Task: estimate the DFT (r2SCAN) result for P on the N site (P$_{N}$) in orthorhombic Ti$_3$ZnN in Cmcm (substitution level 1/6).
Answer: density of electronic states g(E) within roughly 0.4 eV on either side of the Fermi level 0.642 states/eV per atom

Q: What does HSE06+D3(BJ) give for a neutral Bi vacancy (V$_{Bi}$) in rhombohedral Pt$_2$BiSe$_3$ in R-3m (48 atoms per supercell)?
A: The density of electronic states g(E) within roughly 0.4 eV on either side of the Fermi level is 0.314 states/eV per atom.

Task: estimate the r2SCAN+rVV10 result for Bi substituting for Se (next to 3 Ti) in TiMoSe2Te2 in P3m1 (1 in 8).
Answer: density of electronic states g(E) within roughly 0.4 eV on either side of the Fermi level 0.385 states/eV per atom

Task: estimate the hybrid DFT (HSE06) result for rhombohedral Cu$_2$Al$_5$ in R-3m.
Answer: density of electronic states g(E) within roughly 0.4 eV on either side of the Fermi level 0.282 states/eV per atom

Q: What does DFT-PBEsol give for monoclinic LaCu$_2$Ag$_2$Si$_2$ in P2/m?
A: The density of electronic states g(E) within roughly 0.4 eV on either side of the Fermi level is 0.337 states/eV per atom and the energy of mixing ΔE$_{mix}$ (reference states: LaAg$_4$Si$_2$ and LaCu$_4$Si$_2$, both in space group Cmmm) is 35.80 meV/atom.

Q: What does DFT (r2SCAN) give for Ag substituting for Pd (4-fold site) in LaPd2Al2 in P4/nmm (1 in 16)?
A: The density of electronic states g(E) within roughly 0.4 eV on either side of the Fermi level is 0.680 states/eV per atom.

Task: estimate the hybrid DFT (HSE06) result for Hf on the Ta site (Hf$_{Ta}$) in orthorhombic TaNi$_5$ in Cmmm (substitution level 1/6).
Answer: density of electronic states g(E) within roughly 0.4 eV on either side of the Fermi level 0.473 states/eV per atom

Task: estimate the DFT (r2SCAN) result for Pd on the Sn site (Pd$_{Sn}$) in tetragonal Au$_2$AgIn$_2$Sn in P-4m2 (substitution level 1/4).
Answer: density of electronic states g(E) within roughly 0.4 eV on either side of the Fermi level 0.360 states/eV per atom

Task: estimate the SCAN+rVV10 result for Ag on the Ti site (Ag$_{Ti}$) (site 2 of 3) in hexagonal HfTi$_6$SiC$_4$ in P-6m2 (substitution level 1/24).
Answer: density of electronic states g(E) within roughly 0.4 eV on either side of the Fermi level 0.434 states/eV per atom

Task: estimate the DFT (r2SCAN) result for orthorhombic Y$_3$Ga in Cmmm.
Answer: density of electronic states g(E) within roughly 0.4 eV on either side of the Fermi level 1.062 states/eV per atom, modulus of rigidity (Hill average) 28.26 GPa, VRH Young's modulus 71.21 GPa, VRH Poisson's ratio 0.260, longitudinal acoustic velocity (polycrystalline average) 4.207 km/s and S-wave velocity of the polycrystalline material 2.396 km/s

Task: estimate the DFT (r2SCAN) result for Heusler TiNi$_2$Al.
Answer: density of electronic states g(E) within roughly 0.4 eV on either side of the Fermi level 0.739 states/eV per atom

Q: What does DFT-PBEsol give for a neutral Zn vacancy in Sc4PdZnAl2 in R-3m (32-atom cell)?
A: The density of electronic states g(E) within roughly 0.4 eV on either side of the Fermi level is 0.754 states/eV per atom.

Q: What does HSE03 give for a neutral O vacancy (V$_{O}$) in cubic LaCu$_7$O$_{12}$ in Im-3 (40 atoms per supercell)?
A: The density of electronic states g(E) within roughly 0.4 eV on either side of the Fermi level is 0.272 states/eV per atom.

Task: estimate the r2SCAN+SOC result for monoclinic Sc$_5$GeS$_5$ in C2/m.
Answer: density of electronic states g(E) within roughly 0.4 eV on either side of the Fermi level 0.219 states/eV per atom

Task: estimate the optPBE-vdW result for a neutral native As interstitial (As$_{i}$) in tetragonal La$_2$Ir$_4$InAs$_3$ in P-4m2 (30 atoms per supercell).
Answer: density of electronic states g(E) within roughly 0.4 eV on either side of the Fermi level 0.565 states/eV per atom

Task: estimate the DFT (LDA) result for a neutral Pt-on-Au antisite (Pt$_{Au}$) in orthorhombic Ca$_2$PtAu in Amm2 (24 atoms per supercell).
Answer: density of electronic states g(E) within roughly 0.4 eV on either side of the Fermi level 0.359 states/eV per atom

Task: estimate the DFT (r2SCAN) result for Hf on the La site (Hf$_{La}$) in tetragonal LaRuFeP$_2$ in I-4m2 (substitution level 1/5).
Answer: density of electronic states g(E) within roughly 0.4 eV on either side of the Fermi level 0.497 states/eV per atom

Q: What does DFT (r2SCAN) give for Mn4Co2SiGe in P-4m2 (remark: doubtful)?
A: The density of electronic states g(E) within roughly 0.4 eV on either side of the Fermi level is 0.505 states/eV per atom, the spin polarization ratio near the Fermi energy is 75.17 % and the highest spin magnetic moment among all atomic sites is 3.406 μ_B.

Q: What does vdW-DF3-opt1 give for orthorhombic MgCuSb in Cmc2$_1$?
A: The density of electronic states g(E) within roughly 0.4 eV on either side of the Fermi level is 0.168 states/eV per atom.

Q: What does DFT (r2SCAN) give for Sr on the La site (Sr$_{La}$) in hexagonal LaCo$_4$Al in P-6m2 (substitution level 1/6)?
A: The density of electronic states g(E) within roughly 0.4 eV on either side of the Fermi level is 0.841 states/eV per atom, the spin polarization ratio near the Fermi energy is -49.52 %, the net spin magnetisation per cell is 32.09 μ_B and the highest spin magnetic moment among all atomic sites is 1.839 μ_B.

Q: What does DFT (r2SCAN) give for In on the Sc site (In$_{Sc}$) in tetragonal LaSc$_2$O$_4$ in I4$_1$/amd (substitution level 1/8)?
A: The density of electronic states g(E) within roughly 0.4 eV on either side of the Fermi level is 0.073 states/eV per atom.

Task: estimate the DFT-PBEsol result for monoclinic La$_6$As$_2$SbBiP$_2$ in C2/m.
Answer: density of electronic states g(E) within roughly 0.4 eV on either side of the Fermi level 0.185 states/eV per atom and energy of mixing ΔE$_{mix}$ (reference states: La$_6$As$_2$SbBi$_3$ and La$_6$As$_2$SbP$_3$, both in space group C2/m) 37.07 meV/atom

Q: What does DFT (LDA) give for a neutral Pd-on-Si antisite (next to 3 Hf and 6 Pd) in HfPdSi in P31m (27-atom cell) (remark: doubtful: the average over energy may be far from the value at the Fermi level itself, and can even change the other way)?
A: The density of electronic states g(E) within roughly 0.4 eV on either side of the Fermi level is 0.473 states/eV per atom.

Q: What does DFT (r2SCAN) give for Ta on the Cu site (Ta$_{Cu}$) in infinite-layer CaCuO$_2$ (substitution level 1/8)?
A: The density of electronic states g(E) within roughly 0.4 eV on either side of the Fermi level is 0.195 states/eV per atom.

Q: What does optB88-vdW give for tetragonal Pt$_{12}$GaPbAl$_2$ in I4/mmm?
A: The density of electronic states g(E) within roughly 0.4 eV on either side of the Fermi level is 0.565 states/eV per atom.

Q: What does r2SCAN+rVV10 give for a neutral Mn-on-vanadium antisite (Mn$_{V}$) in tetragonal YMnVSi$_2$ in I-4m2 (25 atoms per supercell) (remark: doubtful)?
A: The density of electronic states g(E) within roughly 0.4 eV on either side of the Fermi level is 0.460 states/eV per atom, the spin polarization ratio near the Fermi energy is -18.45 %, the net spin magnetisation per cell is 9.34 μ_B and the highest spin magnetic moment among all atomic sites is 3.157 μ_B.

Task: estimate the DFT (r2SCAN) result for Os on the Fe site (Os$_{Fe}$) (next to 7 Fe, 3 Ni and 4 P) in triclinic Fe$_2$NiP in P1 (substitution level 1/16).
Answer: density of electronic states g(E) within roughly 0.4 eV on either side of the Fermi level 0.616 states/eV per atom, spin polarization ratio near the Fermi energy -42.71 %, net spin magnetisation per cell 37.05 μ_B and highest spin magnetic moment among all atomic sites 2.780 μ_B

Task: estimate the DFT-PBEsol result for Si substituting for Ga (5-fold site) in CaPt4Ga6 in P-6m2 (1 in 18).
Answer: density of electronic states g(E) within roughly 0.4 eV on either side of the Fermi level 0.352 states/eV per atom

Task: estimate the BEEF-vdW result for a neutral Si vacancy (V$_{Si}$) in orthorhombic TiFeSi in Pnma (24 atoms per supercell).
Answer: density of electronic states g(E) within roughly 0.4 eV on either side of the Fermi level 0.799 states/eV per atom

Task: estimate the r2SCAN+SOC result for cubic Pt$_3$In$_8$Ga in Pm-3m.
Answer: density of electronic states g(E) within roughly 0.4 eV on either side of the Fermi level 0.319 states/eV per atom

Q: What does hybrid DFT (HSE06) give for rhombohedral FeCo$_3$PtNi$_3$ in R-3m?
A: The density of electronic states g(E) within roughly 0.4 eV on either side of the Fermi level is 0.251 states/eV per atom, the spin polarization ratio near the Fermi energy is -34.50 % and the highest spin magnetic moment among all atomic sites is 3.366 μ_B.

Task: estimate the DFT-PBEsol result for Sr on the Ca site (Sr$_{Ca}$) in rhombohedral CaPdCuZn in R3m (substitution level 1/8).
Answer: density of electronic states g(E) within roughly 0.4 eV on either side of the Fermi level 0.415 states/eV per atom